DFT (LDA) gives NbFeAs (P-62m) (remark: not the ground state) a bulk modulus of 244 GPa.